Computed values

r2SCAN+SOC run on (100)-oriented Tc2P3 surface [C2/m], film thickness 20.4 Å (remark: doubtful: it includes the strain energy of another functional's geometry) finished: E_surf = 1.30 J/m2